Simulation summary

Calculations on SnCa2 in Pnma (elements: metals) with r2SCAN meta-GGA (remark: another defect is cheaper) yield an energy of the cheapest swap of two unlike atoms of 4.40 eV.
Calculations on ZnCdTe2 in I-42d with DD-r²SCANH with spin-orbit coupling yield a computed band gap of 1.8 eV.
With r²SCAN+rVV10, we obtain for Cu3LaGe in Cmcm a formation energy of -0.3 eV per atom.
Calculations on a (001)-oriented surface of ZrLa2O5 in Pnma with r2SCAN meta-GGA yield a surface energy of 1.0 J/m².
With r2SCAN meta-GGA, we obtain for Ca(i) in orthorhombic InLaO3 in Pnma a change of the cell's net moment with one Ca atom added of 0.00 μB.
With HSE06 hybrid DFT, we obtain for NiZr4O28P7 in P1 a computed band gap of 2.1 eV.
Calculations on a (110)-oriented surface of Al2Ag2Se3S in C2 with r2SCAN meta-GGA (remark: from the mean of two faces 0.3 eV apart) yield a semilocal ionisation energy of 6.01 eV and a semilocal electron affinity of 4.05 eV.
With r²SCAN+rVV10, we obtain for ZnMnO3 in R-3 a volume of 10 Å³ per atom.
With r2SCAN meta-GGA, we obtain for Ba3Al3N5 in P-1 a formation energy of -1.2 eV per atom.
Calculations on Ti7HfZn8F48 in R-3 with r²SCAN0 yield a density of 3.79 g/cm³ and an energy above competing phases of 2 meV/atom.
With r2SCAN meta-GGA, we obtain for Sc3Sb2Te in Immm a shear modulus of 43 GPa and a Young's modulus of 106 GPa.
Calculations on a (100)-oriented surface of MnCu4Te4 in C2/m with r2SCAN meta-GGA yield a work function of 5.0 eV.
Calculations on a (10-10)-oriented surface of Al3Ir in P6_3/mmc with r2SCAN meta-GGA yield a surface energy of 1.3 J/m².
Calculations on CuPN2 in I-42d with HSE06 hybrid DFT yield a computed least direct gap of 3.60 eV.
With r2SCAN meta-GGA, we obtain for KAsSe2 in Cc an electronic permittivity by r2SCAN of 5.14.
Calculations on Ti3PdZn2 in P4/mmm with r²SCAN+rVV10 yield a volume of 15 Å³ per atom.